DFT results

a zero-bias MIM junction of FE Hf0.5Zr0.5O2(001) (Pca2_1) with W(110) on both sides (8 cation planes thick, ordered alloy, bcc W strained to fit the film, abrupt single-domain model, polarization counted from cubic fluorite, with 1/2 O added and 1/2 H added for each outermost cation at its top interface, polarized away from the top interface) was studied in PBEsol with a finer k-mesh on r²SCAN+rVV10 geometries (remark: the same calculation in HSE06 missed its lab check), where its electron barrier (interface that the polarization points away from) equals 1.41 eV, its electron barrier (interface that the polarization points toward) equals 1.62 eV, its hole barrier (interface that the polarization points away from) equals 2.63 eV and its hole barrier (interface that the polarization points toward) equals 2.42 eV.

Within r²SCAN+rVV10, a shorted capacitor of wurtzite Al0.67Sc0.33N (0001) on Ti-ended TiN(111) and under Ru(0001) (8 cation planes thick, ordered alloy with zigzag chains of the rarer cation, rock-salt TiN and hcp Ru strained to fit the film, abrupt single-domain model, polarized away from the top interface) (remark: the same calculation in HSE06 missed its lab check; the bottom electrode is strained by up to 5.6%) is found to have an electron barrier (interface that the polarization points away from) of 1.63 eV, an electron barrier (interface that the polarization points toward) of 1.73 eV, a hole barrier (interface that the polarization points away from) of 1.70 eV and a hole barrier (interface that the polarization points toward) of 1.60 eV.

a shorted capacitor of wurtzite Al0.67Sc0.33N (0001) between Ti(0001) electrodes (8 cation planes thick, ordered alloy with zigzag chains of the rarer cation, hcp Ti strained to fit the film, single domain) was studied in PBEsol with a finer k-mesh on r²SCAN+rVV10 geometries (remark: the same calculation in HSE06 missed its lab check; an electrode reconstructed; an interface reacted), where its electron barrier (interface that the polarization points away from) equals 0.63 eV, its electron barrier (interface that the polarization points toward) equals 0.86 eV, its hole barrier (interface that the polarization points away from) equals 2.12 eV and its hole barrier (interface that the polarization points toward) equals 1.90 eV.

Within r²SCAN+rVV10, the Al(111)/w-Al0.67Sc0.33N(0001)/Al(111) capacitor in short circuit (8 cation planes thick, ordered alloy with zigzag chains of the rarer cation, fcc Al strained to fit the film, abrupt single-domain model, with 1/3 O added for each outermost cation at its top interface, polarized away from the top interface) (remark: the same calculation in HSE06 missed its lab check; an electrode reconstructed) is found to have an electron barrier (interface that the polarization points away from) of 1.91 eV, an electron barrier (interface that the polarization points toward) of 1.02 eV, a hole barrier (interface that the polarization points away from) of 1.15 eV and a hole barrier (interface that the polarization points toward) of 2.04 eV.

(001)-oriented m-HfO2 (P21/c) between two tungsten (110) electrodes shorted to each other (8 cation planes thick, clamped to the polar phase's lattice, twofold axis a along the polar phase's long axis, bcc W strained to fit the film, abrupt single-domain model) was studied in HSE06 band edges on the r²SCAN+rVV10 line-up (remark: this method missed its lab check), where its electron barrier (mean of both interfaces) equals 1.75 eV and its hole barrier (mean of both interfaces) equals 3.98 eV.

a wurtzite Al0.67Sc0.33N(0001) capacitor with shorted TiN(001) electrodes (8 cation planes thick, ordered alloy with zigzag chains of the rarer cation, rock-salt TiN strained to fit the film, abrupt single-domain model) was studied in PBEsol with a finer k-mesh on r²SCAN+rVV10 geometries (remark: the same calculation in HSE06 missed its lab check; the electrode is strained by up to 5.6%; a band edge is near the Fermi level in r2SCAN+rVV10, so carriers may spill into the film), where its electron barrier (interface that the polarization points away from) equals 0.92 eV, its electron barrier (interface that the polarization points toward) equals 0.02 eV, its hole barrier (interface that the polarization points away from) equals 1.59 eV and its hole barrier (interface that the polarization points toward) equals 2.49 eV.

a short-circuited Cr(001)/PbTiO3(001)/Cr(001) capacitor with a tetragonal P4mm film (17 cation planes thick, ending in PbO, bcc Cr strained to fit the film, abrupt single-domain model) was studied in RPBE on r²SCAN+rVV10 geometries (remark: the same calculation in HSE06 missed its lab check; carriers spilled into the film in r2SCAN+rVV10, so barriers and fields reflect a pinned band edge, not the interface), where its electron barrier (interface that the polarization points away from) equals -0.13 eV, its electron barrier (interface that the polarization points toward) equals 0.02 eV, its hole barrier (interface that the polarization points away from) equals 1.92 eV and its hole barrier (interface that the polarization points toward) equals 1.77 eV.

tetragonal (P4mm) KNbO3(001) sandwiched between LaO-terminated LaNiO3(001) electrodes under short-circuit conditions (17 cation planes thick, ending in NbO2, cubic perovskite LaNiO3 strained to fit the film, abrupt single-domain model) was studied in PBEsol on r²SCAN+rVV10 geometries (remark: the same calculation in HSE06 missed its lab check; sensitive to the k-mesh; carriers spilled into the film in r2SCAN+rVV10, so barriers and fields reflect a pinned band edge, not the interface; rough, as the potential in the film isn't linear), where its electron barrier (interface that the polarization points away from) equals -0.36 eV, its electron barrier (interface that the polarization points toward) equals -0.40 eV, its hole barrier (interface that the polarization points away from) equals 1.89 eV and its hole barrier (interface that the polarization points toward) equals 1.94 eV.